{"formula": "V2CAs MAX phase", "xc": "r²SCAN", "worst-axis ρ0λ [×10⁻¹⁶ Ω m²]": 13.4}
{"formula": "MgAu8Sn2", "sg": "Immm", "xc": "r²SCAN", "calculated band-gap energy (incl. SOC) [eV]": 0.00}
{"formula": "SrSeF6", "sg": "Fm-3m", "xc": "r²SCAN", "electron DOS effective mass [m_e]": 5.2, "Nc at 300 K [cm^-3]": 2.9e+20, "energy difference between the first and second conduction bands [eV]": 0.12, "effective hole mass [m_e]": 1.5, "density of states effective mass of holes [m_e]": 3.5, "effective density of states for holes at T = 300 K [cm^-3]": 1.6e+20}
{"formula": "La6PdZn5", "sg": "Cmmm", "xc": "r²SCAN", "unscreened intraband plasma energy [eV]": 2.99, "lowest principal unscreened plasma frequency [eV]": 2.91, "energy of the lowest plasmon mode [eV]": 11.64, "localised surface plasmon Q factor (−ε1/ε2) for 633 nm light": 0.19, "solar absorptivity of the opaque material [%]": 38, "visible light transmittance of a 10 nm film [%]": 23}